First-principles data

* amorphous multicomponent oxide with In, Ga and Zn cations in a mole ratio of 1:4:1, O atom (of those within 4 Å) whose 1s level changes most at an O vacancy (charge 0): LAK with a full core hole on r²SCAN geometries (remark: such values missed their lab check; a learned potential made the glass; some sites may ionize in a larger cell; some sites include a lasting rearrangement of the glass) ⟨E_onset⟩ of the O K edge (mean of 3 sites coordinated to 1 In + 1 Ga + 1 Zn, σ_abs = 0.25 Mb, broadening 1 eV, aligned to exp. ZnO peak) 531.76 eV, E_centroid (O K-edge XAS, 528–548 eV, 1 eV broadening, calibrated to expt. ZnO peak, avg. of 32 sites) 538.68 eV, O K-edge absorption centroid (528–548 eV, 1 eV broadening, calibrated to the measured ZnO peak, minimum over 32 sites) 538.32 eV, normalized first moment of the O K-edge XAS over 528–548 eV (1 eV broadening, energy axis aligned to the experimental ZnO peak, highest of 32 sites) 539.66 eV, 1σ spread of the O K-edge absorption centroid over 32 sites 0.29 eV, site-averaged O K-edge XANES centroid for O coordinated by 3 Ga (8 sites, range 528–548 eV, broadening 1 eV, aligned to the experimental ZnO peak) 538.79 eV
* amorphous In-Zn-O with In:Zn = 1:5, O atom (of a hydroxyl; neighbours Zn at 2.01 Å (which has 4 O), Zn at 2.10 Å (4 O), In at 2.15 Å (5 O); H at 0.997 Å; 1.0 Å from the defect) at interstitial H (charge +1; as a hydroxyl; nearest metals Zn at 2.4 Å, Zn at 2.4 Å, Zn at 2.5 Å, Zn at 2.6 Å and Zn at 2.7 Å), broadening = 1 eV, energy calibrated to expt. ZnO peak: LAK with a full core hole on r²SCAN geometries (remark: such values missed their lab check; a learned potential made the glass; includes a lasting rearrangement of the glass) oxygen K-edge XAS onset (0.25 Mb cross-section threshold) 533.52 eV, E_centroid (O K-edge XAS, 528–548 eV) 539.69 eV, 1st peak energy in O K-XANES (of 4 peaks) 536.6 eV, O K-edge photoabsorption peak location (no. 2 of 4) 538.5 eV, position of the 3rd of 4 oxygen K-edge X-ray absorption peaks 540.2 eV, O K-edge NEXAFS peak position (4th of 4) 545.0 eV
* amorphous multicomponent oxide with In, Ga and Zn cations in a mole ratio of 2:1:3, O atom (neighbours Ga at 1.85 Å (which has 4 O), In at 2.03 Å (4 O), In at 2.18 Å (5 O); 2.21 Å from the defect) at an O vacancy (charge +2; the missing O was bonded to 3 In and 1 Ga; nearest metals In at 2.2 Å, In at 2.3 Å, In at 2.5 Å, Ga at 2.6 Å and Ga at 3.1 Å), broadening = 1 eV, energy calibrated to expt. ZnO peak: LAK with a full core hole on r²SCAN geometries (remark: such values missed their lab check; a learned potential made the glass) oxygen K-edge XAS onset (0.25 Mb cross-section threshold) 531.26 eV, E_centroid (O K-edge XAS, 528–548 eV) 538.55 eV, 1st peak energy in O K-XANES (of 4 peaks) 533.3 eV, O K-edge photoabsorption peak location (no. 2 of 4) 535.0 eV, position of the 3rd of 4 oxygen K-edge X-ray absorption peaks 537.4 eV, O K-edge NEXAFS peak position (4th of 4) 543.6 eV
* amorphous Ga-Zn-O with Ga:Zn = 2:1, O atom (of a hydroxyl; neighbours Ga at 1.88 Å (which has 4 O), Ga at 1.88 Å (4 O); H at 1.015 Å; 1.01 Å from the defect) at interstitial H (charge +1; as a hydroxyl; nearest metals Ga at 2.4 Å, Ga at 2.6 Å, Zn at 2.6 Å, Ga at 2.6 Å and Zn at 3.2 Å), broadening = 1 eV, energy calibrated to expt. ZnO peak: r²SCAN with half a core hole (remark: such values missed their lab check; a learned potential made the glass) oxygen K-edge XAS onset (0.25 Mb cross-section threshold) 534.61 eV, E_centroid (O K-edge XAS, 528–548 eV) 540.59 eV, 1st peak energy in O K-XANES (of 2 peaks) 538.3 eV, O K-edge photoabsorption peak location (no. 2 of 2) 540.5 eV
* amorphous Ga-Zn-O with Ga:Zn = 5:1, O atom (neighbours Ga at 1.86 Å (which has 5 O), Ga at 1.87 Å (5 O), Ga at 2.06 Å (5 O), Zn at 2.43 Å (5 O)), defect-free, melt-quenched sample 5, broadened by 1 eV, energy scale aligned to the experimental peak of ZnO: r²SCAN with a full core hole (remark: such values missed their lab check; a learned potential made the glass) oxygen K-edge XAS onset (0.25 Mb cross-section threshold) 532.49 eV, E_centroid (O K-edge XAS, 528–548 eV) 539.03 eV, 1st peak energy in O K-XANES (of 2 peaks) 534.0 eV, O K-edge photoabsorption peak location (no. 2 of 2) 540.9 eV
* amorphous In-Ga-O with In:Ga = 1:5, O atom (neighbours Ga at 1.78 Å (which has 4 O), Ga at 1.79 Å (4 O)), defect-free, melt-quenched sample 6, broadened by 1 eV, energy scale aligned to the experimental peak of ZnO: r²SCAN with a full core hole (remark: such values missed their lab check; a learned potential made the glass) oxygen K-edge XAS onset (0.25 Mb cross-section threshold) 531.62 eV, E_centroid (O K-edge XAS, 528–548 eV) 538.35 eV, 1st peak energy in O K-XANES (of 4 peaks) 533.5 eV, O K-edge photoabsorption peak location (no. 2 of 4) 534.9 eV, position of the 3rd of 4 oxygen K-edge X-ray absorption peaks 537.9 eV, O K-edge NEXAFS peak position (4th of 4) 544.0 eV
* amorphous multicomponent oxide with In, Ga and Zn cations in a mole ratio of 1:1:2, O atom (of a hydroxyl; neighbours Zn at 1.90 Å (which has 4 O), Zn at 2.06 Å (4 O), In at 2.32 Å (6 O); H at 1.008 Å; 1.01 Å from the defect) at interstitial H (charge +1; as a hydroxyl; nearest metals Zn at 2.4 Å, Zn at 2.6 Å, Zn at 2.8 Å, Ga at 2.9 Å and In at 3.0 Å), broadening = 1 eV, energy calibrated to expt. ZnO peak: LAK with a full core hole on r²SCAN geometries (remark: such values missed their lab check; a learned potential made the glass; includes a lasting rearrangement of the glass) oxygen K-edge XAS onset (0.25 Mb cross-section threshold) 533.74 eV, E_centroid (O K-edge XAS, 528–548 eV) 539.62 eV, 1st peak energy in O K-XANES (of 4 peaks) 535.2 eV, O K-edge photoabsorption peak location (no. 2 of 4) 539.5 eV, position of the 3rd of 4 oxygen K-edge X-ray absorption peaks 541.9 eV, O K-edge NEXAFS peak position (4th of 4) 545.0 eV
* amorphous In-Ga-Zn oxide (In:Ga:Zn = 5:1:3), O atom (neighbours Zn at 2.02 Å (which has 4 O), In at 2.04 Å (4 O), Zn at 2.13 Å (4 O), In at 2.23 Å (6 O); 2.51 Å from the defect) at an O vacancy (charge +2; the missing O was bonded to 2 In and 2 Zn; nearest metals In at 2.1 Å, Zn at 2.2 Å, In at 2.6 Å, Zn at 2.8 Å and In at 3.4 Å), 1 eV broadening, energy scale calibrated to ZnO's measured peak: r²SCAN with a full core hole (remark: such values missed their lab check; a learned potential made the glass) oxygen K-edge XAS onset (0.25 Mb cross-section threshold) 531.19 eV, E_centroid (O K-edge XAS, 528–548 eV) 538.08 eV, 1st peak energy in O K-XANES (of 3 peaks) 535.6 eV, O K-edge photoabsorption peak location (no. 2 of 3) 538.7 eV, position of the 3rd of 3 oxygen K-edge X-ray absorption peaks 540.7 eV